{"formula": "Ta2NbWCo2", "sg": "Fmm2", "xc": "r²SCAN", "formation energy from the elements [eV per atom]": -0.08}
{"formula": "BaPo", "sg": "F-43m", "xc": "HSEsol", "formation energy from the elements [eV per atom]": -1.48}